Relaxed structures from a DFT study of a Ge vacancy near the interface of pseudomorphic Ge on Si(001)

They can include metastable forms and reference structures, such as a clean host or a free molecule. Learned potentials proposed many of the starting structures, and made any amorphous part.

A periodic cell (Ge119Si120, charge -3, net moment 1 μB), relaxed in r2SCAN:
239
Lattice="12.174 0 0 0 12.174 0 0 0 33.8162" pbc="T T T"
Ge 7.912 0.611 0.729
Ge 11.563 1.828 0.733
Ge 3.041 3.045 0.729
Ge 6.697 4.26 0.731
Ge 10.347 5.482 0.734
Ge 1.819 6.707 0.726
Ge 5.476 7.915 0.713
Ge 9.133 9.124 0.726
Ge 0.605 10.349 0.734
Ge 4.255 11.57 0.731
Ge 12.167 0.001 2.202
Ge 3.654 1.224 2.201
Ge 7.299 2.432 2.201
Ge 10.96 3.655 2.202
Ge 2.426 4.88 2.184
Ge 6.088 6.097 2.183
Ge 9.732 7.302 2.207
Ge 1.22 8.528 2.208
Ge 4.864 9.733 2.183
Ge 8.526 10.95 2.184
Ge 4.252 5.504 3.628
Ge 6.7 10.326 3.628
Ge 1.821 0.617 3.661
Ge 5.476 1.828 3.67
Ge 9.131 3.039 3.66
Ge 0.616 4.263 3.663
Ge 7.904 6.68 3.667
Ge 11.563 7.915 3.664
Ge 3.048 9.151 3.668
Ge 10.337 11.567 3.662
Ge 9.724 1.215 5.133
Ge 1.23 2.441 5.134
Ge 4.846 3.691 5.087
Ge 8.482 4.84 5.135
Ge 12.158 6.08 5.125
Ge 3.65 7.313 5.117
Ge 7.303 8.517 5.117
Ge 10.969 9.75 5.125
Ge 2.471 10.991 5.137
Ge 6.107 12.139 5.087
Ge 7.873 0.644 6.595
Ge 11.564 1.828 6.585
Ge 3.082 3.011 6.597
Ge 6.657 4.185 6.61
Ge 10.315 5.459 6.582
Ge 1.819 6.686 6.58
Ge 5.477 7.914 6.589
Ge 9.134 9.144 6.58
Ge 0.638 10.37 6.582
Ge 4.298 11.645 6.612
Ge 0.157 0.06 8.05
Ge 10.796 3.596 8.05
Ge 2.409 4.846 8.031
Ge 6.021 6.047 8.029
Ge 9.713 7.299 8.032
Ge 1.24 8.53 8.032
Ge 4.933 9.782 8.03
Ge 8.544 10.983 8.031
Ge 4.142 1.409 8.125
Ge 6.814 2.247 8.121
Ge 2.092 0.704 9.468
Ge 8.86 2.952 9.466
Ge 0.531 4.218 9.472
Ge 7.865 6.686 9.481
Ge 11.564 7.914 9.476
Ge 3.088 9.143 9.481
Ge 10.423 11.611 9.472
Ge 4.254 5.341 9.559
Ge 6.7 10.488 9.56
Ge 5.984 0.409 10.695
Ge 4.966 3.246 10.697
Ge 9.683 1.21 10.945
Ge 1.269 2.444 10.946
Ge 8.434 4.834 10.938
Ge 12.152 6.07 10.927
Ge 3.664 7.27 10.907
Ge 7.29 8.559 10.908
Ge 10.976 9.759 10.927
Ge 2.519 10.994 10.939
Ge 7.807 0.557 12.349
Ge 6.554 4.211 12.338
Ge 4.399 11.618 12.339
Ge 11.563 1.828 12.356
Ge 3.145 3.097 12.351
Ge 10.307 5.454 12.368
Ge 1.826 6.692 12.378
Ge 5.477 7.914 12.388
Ge 9.128 9.137 12.378
Ge 0.647 10.374 12.368
Ge 12.17 0.008 13.834
Ge 3.65 1.223 13.808
Ge 7.304 2.431 13.806
Ge 10.958 3.646 13.835
Ge 2.443 4.864 13.837
Ge 6.076 6.062 13.823
Ge 9.729 7.297 13.828
Ge 1.225 8.531 13.828
Ge 4.879 9.766 13.823
Ge 8.51 10.964 13.837
Ge 1.835 0.616 15.283
Ge 5.477 1.827 15.278
Ge 9.118 3.038 15.283
Ge 0.612 4.266 15.291
Ge 4.257 5.491 15.303
Ge 7.899 6.689 15.286
Ge 11.564 7.914 15.281
Ge 3.056 9.139 15.286
Ge 6.698 10.337 15.304
Ge 10.342 11.562 15.291
Ge 6.085 0.005 16.753
Ge 9.738 1.218 16.754
Ge 1.217 2.436 16.755
Ge 4.869 3.649 16.753
Ge 8.523 4.868 16.753
Ge 12.172 6.091 16.756
Ge 3.651 7.314 16.764
Ge 7.304 8.514 16.765
Ge 10.956 9.737 16.756
Ge 2.431 10.96 16.753
Si 7.911 0.608 18.161
Si 11.564 1.827 18.16
Si 3.044 3.045 18.161
Si 6.694 4.262 18.159
Si 10.345 5.483 18.163
Si 1.825 6.699 18.165
Si 5.477 7.914 18.171
Si 9.13 9.129 18.165
Si 0.609 10.346 18.163
Si 4.26 11.567 18.159
Si 12.173 0 19.517
Si 3.651 1.218 19.518
Si 7.304 2.436 19.518
Si 10.956 3.654 19.518
Si 2.433 4.87 19.519
Si 6.086 6.085 19.522
Si 9.738 7.305 19.523
Si 1.217 8.522 19.523
Si 4.868 9.743 19.522
Si 8.522 10.958 19.519
Si 1.825 0.609 20.882
Si 5.478 1.827 20.881
Si 9.13 3.046 20.881
Si 0.608 4.262 20.883
Si 4.259 5.478 20.884
Si 7.911 6.697 20.886
Si 11.564 7.914 20.886
Si 3.044 9.132 20.885
Si 6.696 10.35 20.884
Si 10.348 11.567 20.883
Si 6.086 0.002 22.246
Si 9.738 1.22 22.245
Si 1.216 2.435 22.245
Si 4.868 3.652 22.245
Si 8.521 4.87 22.246
Si -0.001 6.087 22.247
Si 3.652 7.305 22.247
Si 7.302 8.524 22.247
Si 10.955 9.741 22.247
Si 2.433 10.958 22.246
Si 7.912 0.611 23.607
Si 11.564 1.828 23.607
Si 3.042 3.044 23.607
Si 6.694 4.262 23.607
Si 10.347 5.479 23.608
Si 1.825 6.697 23.608
Si 5.477 7.915 23.609
Si 9.129 9.132 23.608
Si 0.607 10.349 23.608
Si 4.26 11.567 23.607
Si 12.172 0.001 24.969
Si 3.651 1.218 24.97
Si 7.303 2.436 24.969
Si 10.955 3.653 24.97
Si 2.433 4.87 24.97
Si 6.086 6.088 24.97
Si 9.737 7.306 24.969
Si 1.216 8.523 24.97
Si 4.867 9.741 24.97
Si 8.52 10.959 24.97
Si 1.824 0.61 26.332
Si 5.477 1.828 26.332
Si 9.129 3.046 26.332
Si 0.608 4.262 26.332
Si 4.26 5.479 26.332
Si 7.912 6.697 26.333
Si 11.564 7.915 26.332
Si 3.042 9.132 26.333
Si 6.694 10.35 26.332
Si 10.346 11.568 26.332
Si 6.085 0.002 27.695
Si 9.737 1.22 27.694
Si 1.215 2.435 27.694
Si 4.868 3.653 27.695
Si 8.52 4.871 27.694
Si 12.172 6.088 27.694
Si 3.651 7.305 27.694
Si 7.302 8.524 27.694
Si 10.954 9.741 27.694
Si 2.433 10.958 27.694
Si 7.912 0.612 29.056
Si 11.563 1.828 29.057
Si 3.041 3.043 29.056
Si 6.694 4.262 29.056
Si 10.346 5.48 29.055
Si 1.825 6.697 29.055
Si 5.476 7.915 29.055
Si 9.128 9.133 29.055
Si 0.606 10.35 29.055
Si 4.259 11.568 29.056
Si 12.171 0.001 30.419
Si 3.649 1.219 30.421
Si 7.303 2.437 30.421
Si 10.955 3.655 30.419
Si 2.431 4.869 30.418
Si 6.084 6.088 30.418
Si 9.736 7.306 30.416
Si 1.216 8.524 30.416
Si 4.868 9.742 30.418
Si 8.521 10.96 30.418
Si 1.822 0.61 31.783
Si 5.476 1.828 31.784
Si 9.13 3.047 31.784
Si 0.606 4.264 31.785
Si 4.258 5.478 31.78
Si 7.911 6.697 31.781
Si 11.563 7.915 31.778
Si 3.041 9.134 31.781
Si 6.694 10.353 31.78
Si 10.346 11.567 31.785
Si 6.084 0.002 33.141
Si 9.738 1.22 33.141
Si 1.215 2.436 33.141
Si 4.868 3.654 33.141
Si 8.521 4.872 33.142
Si 12.169 6.093 33.139
Si 3.647 7.304 33.133
Si 7.305 8.526 33.133
Si 10.957 9.737 33.139
Si 2.431 10.958 33.141

A periodic cell (Ge119Si120, charge -2), relaxed in r2SCAN:
239
Lattice="12.174 0 0 0 12.174 0 0 0 33.8162" pbc="T T T"
Ge 7.915 0.609 0.729
Ge 11.562 1.828 0.729
Ge 3.042 3.044 0.728
Ge 6.695 4.261 0.729
Ge 10.349 5.481 0.733
Ge 1.817 6.707 0.722
Ge 5.478 7.913 0.712
Ge 9.132 9.123 0.723
Ge 0.605 10.347 0.734
Ge 4.254 11.57 0.728
Ge 12.164 0.001 2.198
Ge 3.655 1.223 2.199
Ge 7.299 2.432 2.196
Ge 10.963 3.654 2.2
Ge 2.424 4.88 2.18
Ge 6.089 6.097 2.183
Ge 9.733 7.302 2.204
Ge 1.219 8.526 2.206
Ge 4.862 9.731 2.179
Ge 8.527 10.948 2.185
Ge 4.249 5.506 3.623
Ge 6.698 10.323 3.623
Ge 1.818 0.617 3.654
Ge 5.479 1.827 3.666
Ge 9.132 3.04 3.655
Ge 0.617 4.263 3.662
Ge 7.907 6.681 3.665
Ge 11.561 7.915 3.663
Ge 3.048 9.146 3.663
Ge 10.338 11.566 3.663
Ge 9.722 1.218 5.13
Ge 1.23 2.438 5.131
Ge 4.845 3.693 5.08
Ge 8.487 4.84 5.131
Ge 12.157 6.08 5.124
Ge 3.65 7.313 5.116
Ge 7.302 8.515 5.115
Ge 10.968 9.749 5.127
Ge 2.463 10.987 5.126
Ge 6.109 12.136 5.082
Ge 7.87 0.647 6.594
Ge 11.562 1.828 6.582
Ge 3.083 3.01 6.591
Ge 6.656 4.191 6.6
Ge 10.315 5.461 6.582
Ge 1.82 6.683 6.577
Ge 5.477 7.912 6.589
Ge 9.13 9.147 6.579
Ge 0.639 10.367 6.583
Ge 4.294 11.632 6.595
Ge 0.158 0.06 8.046
Ge 10.794 3.595 8.048
Ge 2.405 4.84 8.029
Ge 6.026 6.046 8.029
Ge 9.711 7.303 8.031
Ge 1.242 8.526 8.033
Ge 4.929 9.78 8.028
Ge 8.548 10.991 8.03
Ge 4.137 1.391 8.101
Ge 6.805 2.256 8.111
Ge 2.098 0.698 9.463
Ge 8.852 2.957 9.465
Ge 0.529 4.213 9.473
Ge 4.259 5.321 9.549
Ge 7.863 6.7 9.483
Ge 11.563 7.915 9.476
Ge 3.092 9.13 9.484
Ge 6.693 10.509 9.55
Ge 10.425 11.616 9.473
Ge 5.98 0.423 10.724
Ge 4.977 3.242 10.734
Ge 9.681 1.217 10.943
Ge 1.275 2.44 10.943
Ge 8.437 4.844 10.939
Ge 12.152 6.069 10.926
Ge 3.672 7.252 10.908
Ge 7.281 8.578 10.908
Ge 10.975 9.76 10.926
Ge 2.517 10.986 10.939
Ge 4.388 11.618 12.347
Ge 7.816 0.566 12.359
Ge 11.565 1.828 12.353
Ge 3.138 3.093 12.362
Ge 6.57 4.218 12.351
Ge 10.31 5.456 12.37
Ge 1.828 6.688 12.376
Ge 5.477 7.915 12.389
Ge 9.126 9.142 12.377
Ge 0.644 10.373 12.369
Ge 12.167 0.009 13.834
Ge 3.648 1.222 13.818
Ge 7.308 2.435 13.818
Ge 10.963 3.646 13.834
Ge 2.441 4.866 13.843
Ge 6.08 6.068 13.829
Ge 9.726 7.3 13.827
Ge 1.228 8.53 13.826
Ge 4.875 9.765 13.827
Ge 8.511 10.965 13.841
Ge 1.83 0.616 15.287
Ge 5.478 1.828 15.283
Ge 9.126 3.04 15.288
Ge 0.611 4.267 15.297
Ge 4.258 5.492 15.304
Ge 7.902 6.69 15.292
Ge 11.564 7.914 15.278
Ge 3.054 9.14 15.29
Ge 6.697 10.337 15.304
Ge 10.343 11.564 15.294
Ge 6.087 0.004 16.754
Ge 9.738 1.219 16.758
Ge 1.217 2.436 16.758
Ge 4.868 3.651 16.755
Ge 8.527 4.868 16.758
Ge 12.169 6.093 16.759
Ge 3.653 7.314 16.766
Ge 7.301 8.515 16.768
Ge 10.959 9.737 16.756
Ge 2.428 10.961 16.757
Si 7.911 0.609 18.164
Si 11.565 1.828 18.163
Si 3.044 3.046 18.164
Si 6.695 4.262 18.16
Si 10.346 5.484 18.168
Si 1.824 6.699 18.164
Si 5.477 7.914 18.174
Si 9.131 9.13 18.164
Si 0.608 10.346 18.166
Si 4.26 11.567 18.159
Si 12.172 0 19.521
Si 3.652 1.218 19.519
Si 7.302 2.437 19.519
Si 10.957 3.655 19.521
Si 2.43 4.871 19.52
Si 6.088 6.085 19.524
Si 9.736 7.307 19.526
Si 1.218 8.522 19.525
Si 4.867 9.744 19.523
Si 8.525 10.958 19.52
Si 1.826 0.609 20.882
Si 5.478 1.828 20.884
Si 9.129 3.046 20.882
Si 0.607 4.263 20.886
Si 4.258 5.479 20.883
Si 7.911 6.697 20.888
Si 11.564 7.914 20.886
Si 3.043 9.132 20.887
Si 6.696 10.35 20.883
Si 10.348 11.567 20.887
Si 6.088 0.002 22.246
Si 9.737 1.22 22.246
Si 1.218 2.435 22.246
Si 4.866 3.653 22.246
Si 8.522 4.87 22.247
Si 12.172 6.088 22.248
Si 3.652 7.305 22.247
Si 7.301 8.524 22.248
Si 10.957 9.74 22.248
Si 2.432 10.958 22.248
Si 7.912 0.611 23.609
Si 11.564 1.828 23.606
Si 3.042 3.044 23.609
Si 6.694 4.262 23.607
Si 10.347 5.479 23.61
Si 1.825 6.697 23.608
Si 5.477 7.915 23.61
Si 9.129 9.132 23.608
Si 0.607 10.35 23.61
Si 4.26 11.567 23.607
Si 12.171 0.002 24.97
Si 3.652 1.218 24.971
Si 7.302 2.437 24.97
Si 10.957 3.653 24.971
Si 2.433 4.87 24.97
Si 6.086 6.088 24.97
Si 9.736 7.306 24.97
Si 1.217 8.523 24.971
Si 4.867 9.741 24.97
Si 8.521 10.958 24.97
Si 1.824 0.61 26.331
Si 5.477 1.827 26.333
Si 9.129 3.045 26.331
Si 0.608 4.261 26.333
Si 4.259 5.479 26.331
Si 7.911 6.697 26.333
Si 11.563 7.914 26.331
Si 3.042 9.132 26.333
Si 6.694 10.35 26.331
Si 10.346 11.567 26.333
Si 6.086 0.002 27.695
Si 9.737 1.22 27.694
Si 1.216 2.435 27.695
Si 4.867 3.653 27.694
Si 8.521 4.87 27.694
Si 12.172 6.088 27.692
Si 3.651 7.305 27.694
Si 7.301 8.524 27.693
Si 10.955 9.74 27.694
Si 2.432 10.958 27.693
Si 7.913 0.612 29.057
Si 11.562 1.828 29.056
Si 3.042 3.043 29.056
Si 6.694 4.262 29.055
Si 10.347 5.479 29.054
Si 1.824 6.696 29.055
Si 5.477 7.914 29.056
Si 9.127 9.133 29.054
Si 0.607 10.349 29.054
Si 4.258 11.567 29.055
Si 12.171 0 30.416
Si 3.651 1.218 30.421
Si 7.302 2.437 30.419
Si 10.955 3.654 30.419
Si 2.431 4.869 30.416
Si 6.085 6.087 30.418
Si 9.736 7.306 30.414
Si 1.216 8.523 30.416
Si 4.867 9.742 30.417
Si 8.521 10.96 30.419
Si 1.821 0.609 31.781
Si 5.478 1.827 31.783
Si 9.129 3.046 31.782
Si 0.607 4.262 31.783
Si 4.257 5.477 31.778
Si 7.913 6.695 31.779
Si 11.562 7.915 31.775
Si 3.041 9.133 31.78
Si 6.694 10.352 31.778
Si 10.348 11.566 31.783
Si 6.085 0.001 33.142
Si 9.738 1.219 33.137
Si 1.216 2.435 33.139
Si 4.868 3.654 33.139
Si 8.522 4.872 33.142
Si 12.168 6.093 33.135
Si 3.648 7.303 33.132
Si 7.305 8.524 33.13
Si 10.957 9.736 33.138
Si 2.429 10.958 33.14

A periodic cell (Ge119Si120), relaxed in r2SCAN:
239
Lattice="12.174 0 0 0 12.174 0 0 0 33.8162" pbc="T T T"
Ge 7.914 0.606 0.721
Ge 11.564 1.826 0.714
Ge 3.04 3.048 0.721
Ge 6.698 4.26 0.72
Ge 10.35 5.484 0.721
Ge 1.815 6.707 0.716
Ge 5.477 7.914 0.704
Ge 9.139 9.12 0.716
Ge 0.605 10.343 0.721
Ge 4.257 11.567 0.72
Ge 3.653 1.223 2.184
Ge 7.302 2.431 2.184
Ge 10.97 3.656 2.176
Ge 2.425 4.883 2.174
Ge 6.091 6.098 2.172
Ge 9.743 7.301 2.198
Ge 1.212 8.525 2.198
Ge 4.863 9.729 2.172
Ge 8.529 10.944 2.174
Ge 12.158 12.171 2.176
Ge 1.812 0.61 3.627
Ge 5.477 1.827 3.648
Ge 9.143 3.043 3.627
Ge 0.615 4.264 3.649
Ge 4.253 5.511 3.614
Ge 7.91 6.687 3.648
Ge 3.045 9.14 3.648
Ge 6.702 10.316 3.614
Ge 10.34 11.563 3.649
Ge 11.564 7.914 3.669
Ge 9.735 1.228 5.102
Ge 1.22 2.425 5.102
Ge 4.848 3.693 5.061
Ge 8.512 4.847 5.098
Ge 12.17 6.074 5.128
Ge 3.65 7.315 5.112
Ge 7.305 8.513 5.112
Ge 10.959 9.753 5.128
Ge 2.443 10.98 5.098
Ge 6.107 12.135 5.062
Ge 7.877 0.666 6.552
Ge 11.564 1.827 6.571
Ge 3.078 2.988 6.552
Ge 6.676 4.215 6.552
Ge 10.315 5.473 6.576
Ge 1.838 6.664 6.584
Ge 5.477 7.914 6.586
Ge 9.116 9.163 6.584
Ge 0.64 10.354 6.576
Ge 4.279 11.612 6.552
Ge 0.154 0.051 8.031
Ge 4.121 1.359 8.049
Ge 6.833 2.295 8.049
Ge 10.8 3.602 8.031
Ge 2.407 4.787 8.019
Ge 6.049 6.039 8.02
Ge 9.712 7.319 8.028
Ge 1.243 8.508 8.028
Ge 4.905 9.789 8.02
Ge 8.548 11.041 8.02
Ge 2.106 0.65 9.442
Ge 8.849 3.003 9.442
Ge 0.531 4.193 9.472
Ge 4.31 5.186 9.504
Ge 7.844 6.781 9.478
Ge 11.564 7.914 9.477
Ge 3.111 9.046 9.478
Ge 6.645 10.641 9.504
Ge 10.424 11.634 9.472
Ge 5.932 0.476 10.909
Ge 9.689 1.259 10.927
Ge 1.265 2.394 10.927
Ge 5.023 3.177 10.909
Ge 8.444 4.903 10.926
Ge 12.162 6.06 10.919
Ge 3.706 7.139 10.915
Ge 7.249 8.688 10.915
Ge 10.967 9.767 10.919
Ge 2.511 10.924 10.926
Ge 7.864 0.635 12.397
Ge 11.564 1.827 12.363
Ge 3.091 3.017 12.397
Ge 6.65 4.229 12.401
Ge 10.319 5.467 12.366
Ge 1.834 6.663 12.372
Ge 5.478 7.913 12.375
Ge 9.121 9.164 12.372
Ge 0.636 10.36 12.366
Ge 4.305 11.598 12.401
Ge 12.164 -0.001 13.836
Ge 10.965 3.654 13.836
Ge 2.461 4.857 13.845
Ge 6.076 6.086 13.847
Ge 9.724 7.31 13.819
Ge 1.231 8.517 13.819
Ge 4.879 9.741 13.847
Ge 8.495 10.969 13.846
Ge 3.608 1.194 13.891
Ge 7.346 2.458 13.891
Ge 1.79 0.601 15.337
Ge 5.477 1.826 15.299
Ge 9.165 3.052 15.337
Ge 0.621 4.258 15.294
Ge 4.262 5.488 15.317
Ge 7.915 6.688 15.295
Ge 11.565 7.913 15.272
Ge 3.04 9.138 15.295
Ge 6.694 10.338 15.317
Ge 10.334 11.569 15.294
Ge 6.083 0.003 16.77
Ge 9.752 1.212 16.783
Ge 1.204 2.441 16.783
Ge 4.872 3.649 16.77
Ge 8.533 4.88 16.779
Ge 0.002 6.093 16.751
Ge 3.648 7.317 16.771
Ge 7.307 8.51 16.771
Ge 10.953 9.734 16.751
Ge 2.422 10.947 16.779
Si 7.913 0.606 18.172
Si 11.565 1.826 18.192
Si 3.042 3.047 18.172
Si 6.699 4.263 18.171
Si 10.359 5.487 18.175
Si 1.821 6.701 18.168
Si 5.478 7.913 18.174
Si 9.135 9.126 18.168
Si 0.596 10.339 18.175
Si 4.256 11.564 18.171
Si 3.65 1.218 19.527
Si 7.306 2.435 19.527
Si 10.954 3.658 19.535
Si 2.431 4.873 19.525
Si 6.086 6.086 19.529
Si 9.745 7.308 19.533
Si 1.211 8.519 19.533
Si 4.87 9.741 19.529
Si 8.524 10.954 19.525
Si 0.002 12.169 19.535
Si 1.828 0.606 20.893
Si 5.478 1.826 20.887
Si 9.127 3.047 20.893
Si 0.609 4.263 20.892
Si 4.258 5.479 20.889
Si 7.913 6.697 20.889
Si 11.565 7.913 20.899
Si 3.042 9.13 20.889
Si 6.697 10.347 20.888
Si 10.347 11.564 20.892
Si 6.088 0.001 22.248
Si 4.867 3.652 22.248
Si 9.738 1.218 22.25
Si 1.217 2.434 22.25
Si 8.519 4.872 22.253
Si -0.001 6.086 22.256
Si 3.651 7.305 22.25
Si 7.305 8.522 22.25
Si 10.956 9.741 22.256
Si 2.437 10.955 22.253
Si 7.912 0.61 23.61
Si 11.565 1.826 23.611
Si 3.043 3.043 23.61
Si 6.692 4.262 23.61
Si 10.346 5.478 23.613
Si 1.826 6.696 23.613
Si 5.478 7.913 23.61
Si 9.129 9.131 23.613
Si 0.609 10.349 23.613
Si 4.263 11.565 23.61
Si 0 0.001 24.972
Si 3.652 1.217 24.971
Si 7.303 2.436 24.971
Si 10.955 3.652 24.972
Si 2.435 4.869 24.972
Si 6.085 6.087 24.972
Si 9.738 7.305 24.973
Si 1.217 8.522 24.973
Si 4.87 9.74 24.972
Si 8.521 10.958 24.972
Si 1.826 0.609 26.332
Si 5.478 1.826 26.332
Si 9.129 3.043 26.332
Si 0.608 4.261 26.332
Si 4.26 5.478 26.332
Si 7.911 6.696 26.332
Si 11.565 7.913 26.332
Si 3.044 9.131 26.332
Si 6.695 10.349 26.332
Si 10.347 11.566 26.332
Si 6.087 0.001 27.693
Si 9.738 1.218 27.693
Si 1.217 2.434 27.693
Si 4.868 3.652 27.693
Si 8.52 4.869 27.692
Si -0.001 6.087 27.692
Si 3.652 7.305 27.692
Si 7.303 8.522 27.692
Si 10.956 9.74 27.692
Si 2.435 10.958 27.693
Si 7.913 0.611 29.054
Si 11.564 1.826 29.053
Si 3.042 3.042 29.054
Si 6.694 4.261 29.054
Si 10.347 5.478 29.051
Si 1.826 6.695 29.052
Si 5.478 7.913 29.053
Si 9.129 9.132 29.051
Si 0.608 10.349 29.051
Si 4.261 11.566 29.054
Si -0.001 0 30.413
Si 3.652 1.217 30.416
Si 7.302 2.436 30.416
Si 10.955 3.653 30.413
Si 2.433 4.869 30.413
Si 6.085 6.087 30.414
Si 9.737 7.304 30.41
Si 1.218 8.523 30.41
Si 4.87 9.74 30.414
Si 8.522 10.958 30.413
Si 1.825 0.608 31.775
Si 5.477 1.827 31.779
Si 9.129 3.046 31.775
Si 0.607 4.262 31.776
Si 4.257 5.477 31.774
Si 7.913 6.695 31.773
Si 11.564 7.914 31.766
Si 3.042 9.132 31.773
Si 6.698 10.35 31.774
Si 10.348 11.565 31.776
Si 9.737 1.218 33.129
Si 1.218 2.435 33.129
Si 4.869 3.655 33.134
Si 8.523 4.872 33.133
Si 12.17 6.093 33.126
Si 3.647 7.304 33.127
Si 7.308 8.523 33.127
Si 10.958 9.734 33.126
Si 2.432 10.955 33.133
Si 6.086 12.172 33.134
